{"formula": "NCCN adsorbed on the Rh(111) surface", "xc": "rev-vdW-DF2", "shortest N-Rh distance (adsorbate N, surface Rh) [Å]": 1.98, "shortest C-Rh distance (adsorbate C, surface Rh) [Å]": 2.02, "largest N-C bond length inside the adsorbate [Å]": 1.33, "r(C–C) within the adsorbate [Å]": 1.42}